Calculated properties

According to optB88-vdW, the (110) surface of RuRh4Al5 (P4/mmm) (6.3 Å film) (remark: doubtful: it includes the strain energy of another functional's geometry) has a surface energy γ of 2.09 J m⁻².